First-principles data

We ran CCSD(T)//ωB97X-D3(BJ) on the gas-phase dissociative ionization e⁻ + MoH2F2 → MoH2F + F⁺ + 2 e⁻ (remark: not checked against measurements; a ground state's spin is unsure) and found that its thermochemical threshold energy at 0 K is 22.69 eV.

When the gas-phase dissociative electron attachment e⁻ + Ru(CO)2(CNMe) → Ru(CO)2 + CNMe⁻ (as loosely held pieces) (CNMe: methyl isocyanide) is calculated with B2GP-PLYP-D3(BJ)//ωB97X-D3(BJ) (remark: not checked against measurements), the thermochemical threshold energy at 0 K is 2.19 eV.

When the gas-phase dissociative ionization e⁻ + Ni(CO)3(thf) → Ni(CO)3 + THF⁺ + 2 e⁻ (thf: tetrahydrofuran) is calculated with B2GP-PLYP-D3(BJ)//ωB97X-D3(BJ) (remark: not checked against measurements), the thermochemical threshold energy at 0 K is 10.11 eV.

We ran ωB97M-V//ωB97X-D3(BJ) on the gas-phase ion-pair formation e⁻ + GaCl2(NEt2) → GaCl(NEt2)⁺ + Cl⁻ + e⁻ (remark: not checked against measurements) and found that its thermochemical threshold energy at 0 K is 7.45 eV.

We ran CCSD(T)//ωB97X-D3(BJ) on dissociative electron ionisation of an isolated ScCl3(AsH3) molecule into ScCl3⁺, neutral AsH3 and 2 outgoing electrons (remark: not checked against measurements) and found that its thermochemical threshold energy at 0 K is 11.90 eV.

When the gas-phase DEA reaction SnH2F + e⁻ → SnH2 + F⁻ is calculated with B2GP-PLYP-D3(BJ)//ωB97X-D3(BJ) (remark: not checked against measurements), the thermochemical threshold energy at 0 K is 0.48 eV.

When the gas-phase DEA reaction PH(CF3) + e⁻ → P(CF3)⁻ + H is calculated with ωB97M-V//ωB97X-D3(BJ) (remark: not checked against measurements), the thermochemical threshold energy at 0 K is 1.44 eV.

We ran ωB97M-V//ωB97X-D3(BJ) on the gas-phase dissociative ionization e⁻ + ZnMe(GeH3) → ZnMe⁺ + GeH3 + 2 e⁻ (remark: not checked against measurements) and found that its thermochemical threshold energy at 0 K is 10.15 eV.

We ran B2GP-PLYP-D3(BJ)//ωB97X-D3(BJ) on the gas-phase ion-pair process e⁻ + Ru(CO)(PF3) → Ru(CO)⁺ + PF3⁻ + e⁻ (remark: not checked against measurements; a ground state's spin is unsure) and found that its thermochemical threshold energy at 0 K is 10.03 eV.

We ran CCSD(T)//ωB97X-D3(BJ) on the gas-phase DEA reaction SiOClBr + e⁻ → SiClBr⁻ + O (remark: not checked against measurements) and found that its thermochemical threshold energy at 0 K is 4.15 eV.

When the gas-phase dissociative ionization e⁻ + Rh(hfac)(cod) → Rh(hfac) + cod⁺ + 2 e⁻ (cod: 1,5-cyclooctadiene, hfac: hexafluoroacetylacetonato) is calculated with B2GP-PLYP-D3(BJ)//ωB97X-D3(BJ) (remark: not checked against measurements; a ground state's spin is unsure), the thermochemical threshold energy at 0 K is 12.74 eV.

When the gas-phase DEA reaction TiHF2 + e⁻ → TiF2 + H⁻ is calculated with CCSD(T)//ωB97X-D3(BJ) (remark: not checked against measurements), the thermochemical threshold energy at 0 K is 2.14 eV.

We ran ωB97M-V//ωB97X-D3(BJ) on the gas-phase ion-pair formation e⁻ + Hguan → (CH3)2CHNHC(N(CH3)2)NC(CH3)2⁺ + H⁻ + e⁻ (parent molecule: N,N'-diisopropyl-N'',N''-dimethylguanidine) (remark: not checked against measurements) and found that its thermochemical threshold energy at 0 K is 7.18 eV.

When the gas-phase dissociative electron attachment e⁻ + furan → C4H3O (SMILES [c]1ccoc1) + H⁻ is calculated with ωB97M-V//ωB97X-D3(BJ) (remark: not checked against measurements), the thermochemical threshold energy at 0 K is 4.40 eV.

When the gas-phase EI fragmentation pathway SeHBr + e⁻ → SeH + Br⁺ + 2e⁻ is calculated with B2GP-PLYP-D3(BJ)//ωB97X-D3(BJ) (remark: not checked against measurements), the thermochemical threshold energy at 0 K is 13.69 eV.

When the gas-phase DEA reaction Rh(O)H2 + e⁻ → RhH2 + O⁻ is calculated with r²SCAN-D4//ωB97X-D3(BJ) (remark: not checked against measurements), the thermochemical threshold energy at 0 K is 2.41 eV.